CCSD(T)//ωB97X-D3(BJ) run on gas-phase reaction ZrClI3 + HI → ZrI4 + HCl (remark: the same calculation in ωB97M-V missed its lab check on transition metals' reaction enthalpies) finished: reaction enthalpy at 298 K = 5.6 kJ/mol
optB88-vdW//rev-vdW-DF2 run on RuCl4* → RuCl3* + Cl* over RuSi(110) in the CsCl structure type, Ru/Si-terminated, carrying 7.2 CH3/nm², 0.97 nm² cell (remark: the same calculation in rev-vdW-DF2 missed its lab check on clean surfaces' barriers; the saddle has no imaginary mode on a rigid slab; the surface itself rearranges; the layer rearranges into a higher form than its reference, and a lower one may exist) finished: energy of the transition state relative to the gas-phase reactant = -0.89 eV, energy of the transition state less that on the clean surface, both relative to the gas = 2.99 eV
rev-vdW-DF2 run on MoI/MoSi2(110) (tetragonal phase, Mo/Si-terminated) finished: net Bader charge on the adsorbate = -0.37 e, work function change on adsorption (one adsorbate per 1.25 nm²) = 0.01 eV, highest harmonic wavenumber of the adsorbate = 236 cm-1
PBEsol on HSE06 geometries run on hafnium zirconate (HfZrO4) [Pc], nitrogen at the oxygen position neighboring magnesium at the hafnium position, polar orthorhombic phase, Hf and Zr in alternate (001) planes, charge +2, spin 1/2, on the O site with 2 Hf and 1 Zr at a mean 2.11 Å, about C1 symmetry, nucleus: Mg with 6 O at 1.93 to 2.33 Å and 1 N at 2.30 Å, part of the defect, 2.3 Å from the atom with the most spin finished: quadrupole coupling eQVzz/h of ²⁵Mg = 11.8 MHz, net spin on the atom (in its Voronoi cell) = 0.006 electrons
a collision-limit estimate on CCSD(T)//PBE0-D3(BJ) with Lindemann falloff run on gas-phase reaction CH2CCHNCH2 → CH2NCHCCH + H (remark: not checked against measurements) finished: log10 of an upper bound on the rate constant in s⁻¹ (300 °C, in 100 Pa of N2) = -15.2
r2SCAN+rVV10 run on single sodium atom on the (111) face of silver (remark: this method missed its lab check on barriers) finished: hopping diffusion barrier in the easiest direction = 0.012 eV
HSE06 run on zinc-blende GaP [F-43m], Tc on Ga's site, charge -1, spin 1/2, about C3v symmetry, nucleus: Tc with 4 P at 2.29 to 2.33 Å, part of the defect and with the most spin finished: net spin on the atom (in its Voronoi cell) = 0.557 electrons, net s spin on the atom (in its PAW sphere) = 0.003 electrons, net p spin on the atom (in its PAW sphere) = 0.016 electrons, net d spin on the atom (in its PAW sphere) = 0.409 electrons, net f spin on the atom (in its PAW sphere) = -0.001 electrons
PBEsol run on Si(100)-(2×1) with coadsorbed NH2 and H (one pair per dimer, all NH2 along one edge of the dimer row), band of the bend of SiH bonded to three Si (8 modes per cell), 1.2 nm² cell (remark: not checked against measurements) finished: infrared intensity (per cell, field normal to the surface) = 1.0 km/mol
r2SCAN+rVV10 run on hydroxylated (101) face of α-cristobalite SiO2 with 4.9 OH nm⁻² present as single silanols, band of the Si-O stretch of OH bonded to Si (mixed with the bend of OH bonded to Si; motion of the slab's own bonds; 6 modes per cell) at the reacting site after the step O-SiMe3* + [AlMe2(OiPr)]2 → O-Al2Me3(OiPr)2* + SiMe4 (earlier: SiMe3(NMe2) binds at O-H and loses NMe2 as HNMe2), 1.6 nm² cell (remark: such values missed their lab check in r2SCAN+rVV10; the product may have lower forms) finished: harmonic wavenumber of the band's lowest mode = 894 cm-1, harmonic wavenumber of the band's highest mode = 970 cm-1, harmonic wavenumber (as seen by a field normal to the surface) = 914 cm-1, harmonic wavenumber (as seen by a field parallel to the surface) = 925 cm-1
r2SCAN+rVV10 with HSE06 band edges run on cristobalite-like germanium(IV) selenide [I-42d], palladium at the germanium position (remark: less sure for a partly filled d or f shell) finished: transition level above valence band (+1/0) = 0.25 eV, transition level below conduction band (+1/0) = 2.12 eV, transition level above valence band (0/-1) = 0.92 eV, transition level below conduction band (0/-1) = 1.46 eV, transition level above valence band (-1/-2) = 1.63 eV, transition level below conduction band (-1/-2) = 0.75 eV
rev-vdW-DF2 run on surface reaction CHCCCHCHC_ads → CCHCHC_ads + CHC_ads on Rh(211) with an O precoverage of 5.6 × 10¹⁴ atoms/cm², 1.07 nm² cell (remark: this method missed its lab check on clean surfaces' barriers; the layer rearranges into a higher form than its reference, and a lower one may exist; the search may have missed a lower arrangement of the layer) finished: activation barrier from the adsorbed reactant = 1.09 eV, reverse activation barrier from the separately adsorbed products = 1.57 eV, energy of the transition state less that on the clean surface, both relative to the gas = 1.15 eV
HSE06 run on •N≡Ga3 dangling bond with an added F, near the interface of Al2O3 on GaN(0001), 1.2 Å into the GaN from interface 2, the N face, (000-1), of GaN against Al2O3 (remark: one site in one model; the site was built around H, so may be tight; a lower structure may be missing; the passivant doesn't stay bonded at the defect; the defect moves or rebonds away from this site; its depth differs with its charge; not checked against measurements) finished: binding energy (positive if bound) relative to interstitial F 5.1 Å into the GaN (Fermi level at mid-gap of GaN) = 2.73 eV, binding energy (positive if bound) relative to interstitial F 5.1 Å into the GaN (Fermi level at the CBM of GaN) = 2.65 eV
ωB97M-V//ωB97X-D3(BJ) run on association complex formed by TiH3Cl and BH3 in the gas phase before they exchange ligands to yield TiH4 and BH2Cl, singlet (remark: not checked against measurements) finished: enthalpy at 298 K relative to the separated reactants = -231.8 kJ/mol
r2SCAN on r2SCAN+rVV10 geometries run on amorphous SiBCN (hydrogen content 8 at.%, cell composition Si28B24N54C8H10), reaction Si-C + CH3OH → Si-OCH3 + H-C of one molecule with one Si-C bond, at the bond with the lowest transition state found (remark: barely checked against measurements; the glass is a bond-switching model; this glass's gap and easiest reactions may be those of defects; probably about 0.2 eV too low, to judge by coupled cluster on molecules; the molecule may have easier ways to react; the attacked bond doesn't fully break) finished: activation barrier (from the molecule's lowest state beside the bond) = 0.68 eV
PBEsol on r2SCAN+rVV10 geometries run on IrO2(101)/PbZr0.5Ti0.5O3(001)/IrO2(101) capacitor (P4mm film, O-terminated electrodes) under short-circuit conditions, 11 cation planes thick, ending in PbO, ordered alloy, rutile IrO2 strained to fit the film, single domain (remark: not checked against measurements; the electrode is strained by up to 5.9%; an interface reacted) finished: out-of-plane electric field in the film (negative if it opposes the polarization) = -2.0 MV/cm
DD-PBE0 on HSE06 geometries run on baddeleyite-type hafnium dioxide, lithium interstitial defect neighboring yttrium at the hafnium position, charge -1, spin 1/2, about C1 symmetry, nucleus: Hf with 7 O at 2.05 to 2.26 Å, 5.62 Å from the atom with the most spin (remark: hardly checked against measurements for such a metal; this charge is never the stable one; the orbital term is left out, and may be large; the isotropic part lacks core polarization) finished: isotropic ¹⁷⁷Hf hyperfine coupling a = 18.0 MHz, axial ¹⁷⁷Hf hyperfine coupling b (A∥ = a + 2b) = -0.45 MHz
LAK on r2SCAN geometries run on amorphous In-Zn-O with In:Zn = 2:1, O atom (bonded to 3 In; 3.84 Å from the defect) at interstitial H (charge -1; as a hydroxyl; nearest metals Zn at 2.4 Å, Zn at 2.5 Å, Zn at 2.5 Å, Zn at 2.6 Å and In at 3.0 Å) (remark: such values missed their lab check; a learned potential made the glass; it may ionize in a larger cell; metals trap two of the electrons, and in HSE06 such forms are almost never as stable as charge +1) finished: quadrupole coupling C_Q of ¹⁷O = 4.17 MHz
ωB97M-V/SMD//B3LYP-D4 run on reaction of TaO(OH)2-NHTaO(OH)2 (a model cluster for the oxidized tantalum nitride surface) with H2O2 in water that breaks the Ta–N bond without O–O cleavage, 3 further explicit waters, etchant at 1 mol/L, a path on which the metal first binds the new group (remark: this method missed its lab check; includes the metal's uptake of water; the metal may hold too few waters; forms with a further bridge, which can be much lower, were left out) finished: Gibbs energy of the product complex relative to the separated reactants (25 °C) = -193.7 kJ/mol
r2SCAN+rVV10 run on methyl-terminated OSG (SiCOH) with Me/Si ≈ 0.33 (Si30C10O55H30 cell), reaction Si-O + H2S → Si-SH + H-O of one molecule with one Si-O bond, at one 1.63 Å bond picked for a low transition state, with the attacked Si bonded to 4 O, and the leaving O to 2 Si at an angle of 126° to the bond, with the molecule beside it, before it reacts (remark: the glass is a bond-switching model) finished: distance from the attacked Si to the leaving O = 1.63 Å, distance from the attacked Si to the molecule's S = 4.53 Å, distance from the molecule's S to the transferred H = 1.34 Å, distance from the leaving O to the transferred H = 3.65 Å
r2SCAN on r2SCAN+rVV10 geometries run on (0001) surface of AlN with three fluorine atoms for every four outermost aluminum atoms, Si atom (bonded to 3 C and Cl) of intact adsorbed SiMe3Cl, coverage 1.00 per nm² (remark: the slab has an unscreened polarization field; at best metastable, as a reacted form is lower; a bond of the surface opens) finished: Bader charge of Si (ground state) = 2.79 e, Bader charge of Si (with the core hole, counting its charge) = 1.80 e, adsorbate's gain of Bader electrons with the core hole (which overstates the charge transfer) = 0.16
r2SCAN+rVV10 run on polar orthorhombic (Pca21) ZrO2 with Mg on 3.12% of the cation sites, compensating vacancies on 1.56% of the O sites and uncompensated vacancies on 3.12% of the O sites, stress-free, one quasi-random Zr31MgO61 cell, single domain, axis 1 the long one and 3 along the polarization as counted from fluorite (remark: not checked against measurements) finished: elastic constant C44 = 74 GPa, elastic constant C55 = 75 GPa, elastic constant C66 = 108 GPa
r2SCAN+rVV10//rev-vdW-DF2 run on CH3CH2O adsorbed on Ru(0001) with an O precoverage of 9.8 nm⁻², 1.02 nm² cell (remark: the same calculation in rev-vdW-DF2 missed its lab check on clean surfaces) finished: formation energy (against CH4(g), H2O(g) and H2(g)) = 1.08 eV, change in adsorption energy from the clean surface (positive if weaker) = 0.35 eV
PBE0-D3(BJ)//ωB97X-D3(BJ) run on gaseous FeCpMe(CO)2, name: dicarbonyl(cyclopentadienyl)(methyl)iron (remark: not checked against measurements) finished: vertical ionization energy = 7.52 eV, adiabatic ionization energy = 7.28 eV, anion vertical detachment energy = 0.93 eV
PBEsol run on cubic cobalt metal (Co) [Fm-3m], unsupported nanowire of diameter 0.99 nm with its axis along [110], made, 18 atoms per repeat (remark: not checked against measurements) finished: excess energy over the bulk crystal (0 K) = 0.752 eV/atom, excess energy per nominal surface area (0 K) = 2.86 J/m²